Mo₄Zr₂Sc₃C₉ (space group #166) was studied in r2SCAN, where its shear modulus μ equals 131 GPa and its modulus of elasticity equals 335 GPa.